Simulation summary

| compound | system | functional | remark | strongest-binding-site segregation energy, relative to the most stable site in bulk W (negative if bound) [eV] |
|---|---|---|---|---|
| Mo solutes at the symmetric Σ3 (111)[1-10] tilt boundary in bcc W | 1.44 solute atoms per nm² | RPBE | the same calculation in r2SCAN missed its lab check | -0.11 |